tetragonal Ga2AlP3 (I-4m2), +3% equibiaxial strain in (001) by PBEsol => calculated smallest direct gap 1.225 eV